Ag2ZnSiO4 [Pc] by r²SCAN+rVV10 => ρ 6.05 g/cm³, signed distance to the hull of all other phases (positive above) 10 meV atom⁻¹, atomization energy per atom 4.63 eV per atom